According to r2SCAN+rVV10, tetragonal Ta4S [#129] has a G-modulus of 69 GPa and an elastic modulus (E) of 172 GPa. According to DFT-r2SCAN, the (160) surface of K2Pt8P [Amm2] has an E_surf of 1.15 J/m². According to LAK, Be11Al2Si11P24 [P1] has a total magnetic moment per atom of 0.00 μB/atom. According to DFT-r2SCAN, tetragonal Sc2WSi2 [#127] has a calculated band-gap energy of 0.00 eV. At the DFT-r2SCAN level, trigonal Ta2SnN [#164] shows a total magnetic moment per atom of 0.00 μB/atom. According to DFT-HSE06, cubic silver bifluoride (AgHF2) [#205] has a calculated smallest valence-to-conduction band separation at the same k-point of 3.40 eV and a calculated band gap including spin-orbit coupling of 3.26 eV. According to DFT-r2SCAN, monoclinic KBa2CoN3 [#11] has an atomic volume of 22.0 Å3/atom. According to DFT-r2SCAN, triclinic GaAl3O6 [#2] has an atomic volume of 9.6 Å3/atom.